compound & system & functional & remark & result \\
\hline
SiH3Br* → SiH3* + Br* on Mo(110) & - & rev-vdW-DF2 & not checked against measurements & ΔrE for separately adsorbed species -1.20 eV \\
CH2CHCH2O* → CH2CHCH2* + O* on Ru(0001) & - & optB88-vdW//rev-vdW-DF2 & not checked against measurements & ΔrE for separately adsorbed species -0.90 eV \\
CH3C(ads) → CH2C(ads) + H(ads) on Al-terminated θ-phase CuAl2(001) & - & rev-vdW-DF2 & not checked against measurements & ΔrE for separately adsorbed species 0.71 eV \\
H loss from adsorbed NH3 to give NH2* and H* on Rh(111) after preadsorption of 1.3 C5H5 per nm² & 1.57 nm² cell & RPBE//rev-vdW-DF2 & not checked against measurements & ΔrE for separately adsorbed species 0.24 eV \\
bare Cu(111) & reaction RuO4 → RuO3* + O* at a full inhibitor layer of 2,2,6,6-tetramethyl-3,5-heptanedione (enol) (bound by Hthd → C11H19O2* + ½ H2; 1.3 per nm²), 1.48 nm² cell & r²SCAN+rVV10 & not checked against measurements; the inhibitors move aside, over an unknown barrier & reaction energy with the products still adsorbed, referenced to the separated reactants -3.65 eV \\
amorphous SiO2 with 4.1 OH/nm² & reaction O-H* + O-AlCl2* → (O)2AlCl* + HCl (later ligand exchange; following O-H* + AlCl3 → O-AlCl2* + HCl; the grafted Al is bonded to one O and one OH of the surface), 1.45 nm² cell & RPBE//r²SCAN+rVV10 & not checked against measurements; one patch of a glass that a learned potential made & reaction energy to separated products at the most favourable site found 1.29 eV \\